Compound & Case & Functional & Remark & Result \\
\hline
amorphous WO3 with 4.1 OH per nm² (a model of tungsten's native oxide), carrying the product of O-H* + Mo(NtBu)2(NMe2)2 → O-Mo(NtBu)2(NMe2)* + HNMe2 & H2 adsorbed, 1.46 nm² cell, gas at 10 Pa & transition-state theory on HSE06-D3(BJ)//r²SCAN+rVV10 & not checked against measurements; one patch of a glass that a learned potential made; the precursor's own reaction is doubtful & log10 of the equilibrium fractional coverage by the intact molecule at 250 °C, ignoring reactions -8.2 \\
Si0.5Ge0.5(100)-(2×1), with one Cl on each dimer atom & SiH3Cl adsorbed, 1.22 nm² cell, gas at 10 Pa & transition-state theory on ωB97M-V//r²SCAN+rVV10 & not checked against measurements; one random arrangement of the alloy & log10 of the equilibrium fractional coverage by the intact molecule at 250 °C, ignoring reactions -9.1 \\
bare Ru(0001) & tricarbonyl(trimethylenemethane)ruthenium adsorbed on a full inhibitor layer of phenol (bound by phenol → C6H5O* + ½ H2; 2.5 per nm²), less one molecule per cell,, 1.57 nm² cell, gas at 10 Pa & transition-state theory on optB88-vdW//r²SCAN+rVV10 & not checked against measurements; with estimated vibrations & log10 of the equilibrium fractional coverage by the intact molecule at 250 °C, ignoring reactions 0.0 \\
Si(100)-(2×1), with one H on each dimer atom & tetraisopropoxohafnium adsorbed, 2.36 nm² cell, gas at 10 Pa & transition-state theory on optB88-vdW//r²SCAN+rVV10 & not checked against measurements & log10 of the equilibrium fractional coverage by the intact molecule at 250 °C, ignoring reactions -6.3 \\
clean W(110) surface & MoF6 adsorbed on a full inhibitor layer of butanethiol (bound by BuSH → C4H9S* + ½ H2; 6.1 per nm²), at a gas pressure of 10 Pa, in a 1.48 nm² simulation cell & transition-state theory on optB88-vdW//r²SCAN+rVV10 & not checked against measurements; each molecule is taken to wait as the bound ion; the adsorbed precursor is ionized, so this holds only at about one per cell; with estimated vibrations & log10 of the equilibrium fractional coverage by the intact molecule at 400 °C, ignoring reactions -0.7 \\
amorphous HfO$_{2}$ with 6.7 OH per 100 Å² of surface & tetrakis(dimethylamido)hafnium adsorbed on a full inhibitor layer of 1-octanethiol (bound by OctSH + OH* → C8H17S* + H2O; 4.2 per nm²), less one molecule per cell,, at a gas pressure of 10 Pa, in a 1.19 nm² simulation cell & transition-state theory on ωB97M-V//r²SCAN+rVV10 & not checked against measurements; one patch of a glass that a learned potential made; with estimated vibrations & log10 of the equilibrium fractional coverage by the intact molecule at 250 °C, ignoring reactions -8.3 \\
clean Cu(100) surface & bis(ethylcyclopentadienyl)ruthenium adsorbed on a full inhibitor layer of (dimethylamino)trimethylsilane (bound by SiMe3(NMe2) → SiC5H14N* + ½ H2; 2.0 per nm²), less one molecule per cell,, at a gas pressure of 10 Pa, in a 1.01 nm² simulation cell & transition-state theory on rev-vdW-DF2//r²SCAN+rVV10 & not checked against measurements; crowded by its periodic images; with estimated vibrations & log10 of the equilibrium fractional coverage by the intact molecule at 250 °C, ignoring reactions -6.8 \\
bare Pt(111) & tricarbonyl(trimethylenemethane)ruthenium adsorbed on a full inhibitor layer of pyridine (bound by pyridine → C5H4N* + ½ H2; 4.2 per nm²), 1.67 nm² cell, gas at 10 Pa & transition-state theory on r²SCAN+rVV10 & not checked against measurements; with estimated vibrations & log10 of the equilibrium fractional coverage by the intact molecule at 250 °C, ignoring reactions -9.6 \\
AlN(0001), with NH2 on three in four of the top Al atoms and NH3 on the rest, carrying the product of Mo(PhEt)2 → Mo(PhEt)* + PhEt & H2 adsorbed, 1.00 nm² cell, gas at 10 Pa & transition-state theory on rev-vdW-DF2//r²SCAN+rVV10 & not checked against measurements; its electronic state is in doubt; the polar slab has an unscreened field; the precursor's own reaction is doubtful & log10 of the equilibrium fractional coverage by the intact molecule at 250 °C, ignoring reactions -7.0 \\
clean Mo(110) surface & MoF6 adsorbed on a full inhibitor layer of butanal (bound by butanal → C4H7O* + ½ H2; 5.9 per nm²), less one molecule per cell,, at a gas pressure of 10 Pa, in a 1.54 nm² simulation cell & transition-state theory on rev-vdW-DF2//r²SCAN+rVV10 & not checked against measurements; it binds more strongly between the inhibitors; the adsorbed precursor is ionized, so this holds only at about one per cell; with estimated vibrations & log10 of the equilibrium fractional coverage by the intact molecule at 400 °C, ignoring reactions -1.7 \\
bare c-TaN(100) (distorted) & HfCl4 adsorbed on a full inhibitor layer of acetic acid (bound by AcOH → C2H3O2* + ½ H2; 5.2 per nm²), at a gas pressure of 10 Pa, in a 1.54 nm² simulation cell & transition-state theory on rev-vdW-DF2//r²SCAN+rVV10 & not checked against measurements; its electronic state is in doubt; the ideal slab's distortion is peculiar to this cell; with estimated vibrations & log10 of the equilibrium fractional coverage by the intact molecule at 250 °C, ignoring reactions -10.5 \\
amorphous SiO2 with 4.1 OH per nm² & (1,3-cyclohexadiene)(methylcyclopentadienyl)iridium adsorbed on a full inhibitor layer of (dimethylamino)trimethylsilane (bound by SiMe3(NMe2) + H* → SiC3H9* + C2H7N; 2.8 per nm²), 1.45 nm² cell, gas at 10 Pa & transition-state theory on optB88-vdW//r²SCAN+rVV10 & not checked against measurements; one patch of a glass that a learned potential made; the slab has a lower form; with estimated vibrations & log10 of the equilibrium fractional coverage by the intact molecule at 250 °C, ignoring reactions -7.2 \\
amorphous Si$_{3}$N$_{4}$ with F and NH surface densities of 4.3 and 4.3 nm⁻², respectively & methoxo(methyl)bis(methylcyclopentadienyl)hafnium adsorbed, at a gas pressure of 10 Pa, in a 1.16 nm² simulation cell & transition-state theory on ωB97M-V//r²SCAN+rVV10 & not checked against measurements; one patch of a glass that a learned potential made; the slab has a lower form & log10 of the equilibrium fractional coverage by the intact molecule at 250 °C, ignoring reactions -5.0 \\
clean Co(0001) surface & trimethoxy(propyl)silane adsorbed, at a gas pressure of 10 Pa, in a 1.47 nm² simulation cell & transition-state theory on r²SCAN+rVV10 & - & log10 of the equilibrium fractional coverage by the intact molecule at 250 °C, ignoring reactions -1.9 \\
TiN (100), bare & Mo(CO)6 adsorbed on a full inhibitor layer of ethanol (bound by EtOH → C2H5O* + ½ H2; 6.7 per nm²), at a gas pressure of 10 Pa, in a 1.78 nm² simulation cell & transition-state theory on r²SCAN+rVV10 & not checked against measurements; its electronic state is in doubt; with estimated vibrations & log10 of the equilibrium fractional coverage by the intact molecule at 250 °C, ignoring reactions -10.0 \\
hydroxylated monoclinic ZrO2(-111), with 4.5 bridging OH per nm², carrying the product of Ru(chd)(CO)3 → Ru(chd)(CO)2* + CO & H2 adsorbed, at a gas pressure of 10 Pa, in a 1.33 nm² simulation cell & transition-state theory on rev-vdW-DF2//r²SCAN+rVV10 & not checked against measurements & log10 of the equilibrium fractional coverage by the intact molecule at 250 °C, ignoring reactions -7.9 \\
hydroxylated hexagonal La2O3(0001), with 10.0 OH per nm² & MoO2Cl2 adsorbed on a full inhibitor layer of aniline (bound by aniline + OH* → C6H6N* + H2O; 3.3 per nm²), less one molecule per cell,, 1.20 nm² cell, gas at 10 Pa & transition-state theory on r²SCAN+rVV10 & not checked against measurements; the slab has a lower form; the surface has many forms, and lower ones may exist; with estimated vibrations & log10 of the equilibrium fractional coverage by the intact molecule at 400 °C, ignoring reactions -2.8 \\
bare Ir(111) & bis(ethylcyclopentadienyl)ruthenium adsorbed, 1.02 nm² cell, gas at 10 Pa & transition-state theory on r²SCAN+rVV10 & crowded by its periodic images; the adsorbed molecule has a nearly broken bond & log10 of the equilibrium fractional coverage by the intact molecule at 250 °C, ignoring reactions 0.0 \\
amorphous Al$_{2}$O$_{3}$ with 7.2 OH per 100 Å² of surface & MoCl5 adsorbed on a full inhibitor layer of (dimethylamino)dimethyl(3,3,3-trifluoropropyl)silane (bound by SiMe2(C2H4CF3)(NMe2) + H* → SiC5H10F3* + C2H7N; 1.8 per nm²), at a gas pressure of 10 Pa, in a 1.11 nm² simulation cell & transition-state theory on r²SCAN+rVV10 & not checked against measurements; one patch of a glass that a learned potential made; the slab has a lower form; with estimated vibrations & log10 of the equilibrium fractional coverage by the intact molecule at 400 °C, ignoring reactions -9.2 \\
wurtzite CoO(0001) with 5.7 bridging OH per nm² (a model of cobalt's native oxide) & ethanol adsorbed, 1.40 nm² cell, gas at 10 Pa & transition-state theory on HSE06-D3(BJ)//r²SCAN+rVV10 & not checked against measurements; includes a rearrangement of the surface & log10 of the equilibrium fractional coverage by the intact molecule at 250 °C, ignoring reactions -1.9 \\
hydroxylated rutile SnO2(110), with 4.7 terminal OH and 4.7 bridging OH per nm² & tetrakis(dimethylamido)hafnium adsorbed, 1.29 nm² cell, gas at 10 Pa & transition-state theory on optB88-vdW//r²SCAN+rVV10 & not checked against measurements; a lower, reacted state exists; an electron probably moves on adsorption; sensitive to the slab's thickness & log10 of the equilibrium fractional coverage by the intact molecule at 250 °C, ignoring reactions -1.7 \\
bare NiSi(010), in the setting Pnma, whose b is the shortest axis & tricarbonyl(2,3-dimethylbutadiene)ruthenium adsorbed, 1.13 nm² cell, gas at 10 Pa & transition-state theory on r²SCAN+rVV10 & not checked against measurements; a lower, reacted state exists; includes a rearrangement of the surface; the slab has a lower form & log10 of the equilibrium fractional coverage by the intact molecule at 250 °C, ignoring reactions 0.0 \\
OH-terminated a-MoO$_{3}$ (4.1 OH/nm²) as a model for molybdenum native oxide & MoO2Cl2 adsorbed on a full inhibitor layer of acetic acid (bound by AcOH + OH* → C2H3O2* + H2O; 4.1 per nm²), less one molecule per cell,, at a gas pressure of 10 Pa, in a 1.46 nm² simulation cell & transition-state theory on ωB97M-V//r²SCAN+rVV10 & not checked against measurements; a structure isn't fully relaxed; one patch of a glass that a learned potential made; the reference layer relaxed to a lower form; with estimated vibrations & log10 of the equilibrium fractional coverage by the intact molecule at 400 °C, ignoring reactions -9.4 \\